Computed values

BaSr(SeO3)2 (space group R-3) | r2SCAN | NN Se–O separation 1.70 Å | NN Sr–O separation 2.53 Å | NN Ba–O separation 2.80 Å
NaCuAl2Se4 (space group I-42m) | r2SCAN | electron effective mass in the ab plane 0.20 mₑ | electron effective mass me* along the c direction 0.26 mₑ
BaPd2In2Ga (space group P4/mmm) | r2SCAN | mean Bader atomic volume of barium 29.1 Å3 | mean Bader atomic volume of palladium 22.9 Å3 | mean Bader atomic volume of indium 27.8 Å3 | mean Bader atomic volume of gallium 15.6 Å3
LiLaO2 (space group P21/c) | r2SCAN | bulk/shear modulus ratio 2.04 | longitudinal wave velocity 5.61 km/s | vt 3.06 km/s | mean sound velocity vm 3.41 km/s | T_Debye 430 K | κ_min 1.2 W m⁻¹ K⁻¹
Na2TlIn6 (space group R-3m) | r2SCAN | imaginary part of the interband dielectric function at 3 eV 8.0 | imaginary part of the interband dielectric function at 5 eV 1.7
C4H12CoO9 (space group Cc) | r2SCAN+U+rVV10 | energy separation between the spin-up and spin-down valence band maxima 0.27 eV | width of the fully spin-polarized energy window above the CBM 0.03 eV
GdNiSi2 (space group Cmcm) | r2SCAN | reflectance (λ = 450 nm) 45 % | reflectance (λ = 550 nm) 48 % | reflectance (λ = 633 nm) 49 % | reflectance (λ = 650 nm) 49 %
Hf2Ni6Pt (space group C2/m) | r2SCAN | shortest Ni–Ni distance 2.30 Å | NN Ni–Pt separation 2.43 Å | NN Hf–Ni separation 2.70 Å